Relaxed structures from a DFT study of the etch step HF(g) → F (on 1 Si) + H (on 1 N), with the surface's N-Si parted (HF splitting its H-F bond, starting over Si and N) on bare β-Si3N4(10-10)

They can include metastable forms, forms that only their symmetry keeps from distorting, and reference structures, such as a clean host or a free molecule. Many lattices were held, and may come from another functional. Learned potentials proposed many of the starting structures, and made any amorphous part.

A slab (1 F, 13 H, 48 N and 36 Si atoms), relaxed in r2SCAN+rVV10 with the first 48 atoms held:
98
Lattice="11.5584 0 0 -1.5723 11.451 0 0 0 22.5" pbc="T T F"
H 10.957 0.417 6
H 8.768 2.325 6
H 6.58 4.234 6
H 4.391 6.142 6
H 2.203 8.051 6
H 0.014 9.96 6
H 4.838 0.961 7.159
H 2.649 2.869 7.159
H 0.461 4.778 7.159
H 9.831 6.686 7.159
H 7.642 8.595 7.159
H 5.454 10.504 7.159
Si 10.872 0.317 7.477
Si 8.683 2.225 7.477
Si 6.495 4.134 7.477
Si 4.306 6.042 7.477
Si 2.118 7.951 7.477
Si -0.071 9.859 7.477
N 5.232 0.477 7.955
N 9.247 0.663 7.975
N 3.044 2.386 7.955
N 7.058 2.571 7.975
N 0.855 4.294 7.955
N 4.87 4.48 7.975
N 10.225 6.203 7.955
N 2.681 6.388 7.975
N 8.037 8.111 7.955
N 0.493 8.297 7.975
N 5.848 10.02 7.955
N 9.863 10.205 7.975
N 0.355 1.511 8.179
N 9.725 3.42 8.179
N 7.536 5.328 8.179
N 5.348 7.237 8.179
N 3.159 9.145 8.179
N 0.971 11.054 8.179
Si 1.998 1.187 8.629
Si -0.191 3.095 8.629
Si 9.18 5.003 8.629
Si 6.991 6.912 8.629
Si 4.803 8.82 8.629
Si 2.614 10.729 8.629
Si 6.138 1.516 8.997
Si 3.95 3.425 8.997
Si 1.761 5.333 8.997
Si -0.427 7.242 8.997
Si 8.943 9.15 8.997
Si 6.754 11.059 8.997
N 7.264 0.6 9.92
N 5.076 2.53 9.904
N 2.897 4.428 9.921
N 0.688 6.327 9.921
N 10.071 8.23 9.906
N 7.878 10.158 9.918
N 2.802 10.894 10.346
N -0.046 3.219 10.356
N 7.109 7.043 10.366
N 4.889 8.893 10.383
N 1.988 1.128 10.453
N 9.125 4.923 10.474
Si 6.206 8.195 11.347
Si 3.932 10.04 11.309
Si 3.434 0.487 11.408
Si 1.182 2.471 11.379
Si 10.632 4.339 11.392
Si 8.355 6.346 11.401
Si 7.398 0.778 11.626
Si 5.19 2.614 11.649
Si 2.96 4.503 11.679
Si 0.768 6.465 11.689
Si 10.214 8.361 11.666
Si 8.001 10.227 11.668
Si 8.071 3.719 11.803
N 6.957 2.455 11.881
N 9.743 10.059 11.912
Si -0.681 11.286 11.876
N 4.689 4.268 12.037
N 2.505 6.185 12.02
N 0.345 8.117 12.043
N 9.058 0.444 12.07
Si 3.566 7.421 12.165
N 0.187 1.311 12.328
Si 10.139 1.652 12.308
N 9.594 3.205 12.334
N 7.371 5.163 12.343
Si 5.756 5.48 12.261
N 5.188 7.04 12.332
N 0.856 10.825 12.332
N 4.865 11.035 12.33
N 4.32 1.455 12.359
N 2.056 3.369 12.388
N -0.163 5.334 12.388
N 9.207 7.297 12.37
N 3 8.965 12.355
N 6.972 9.184 12.384
Si 1.334 9.256 12.802
H 5.363 10.495 13.038
F 1.287 9.113 14.377
